When Mg_Sr in tetragonal HfSrO3 (1 in 6) is calculated with DFT-r2SCAN (remark: doubtful: the cell's symmetry or starting geometry may have kept it from a lower structure), the mean distance from the doped site to its 8 nearest neighbours is 2.589 Å.

When Ta substituting for Pb in tetragonal PbTiO3 [P4mm] (1 in 8) is calculated with DFT-r2SCAN (remark: doubtful: a label or description may not fit the structure that was computed), the mean distance from the doped site to its 8 nearest neighbours is 2.499 Å.

We ran DFT-PBEsol on Ru_In (site 1 of 2) in InSb-IV [Cmcm] (1 in 12) and found that its mean distance from the doped site to its 8 nearest neighbours is 2.886 Å and its change in volume per atom is -2.158 %.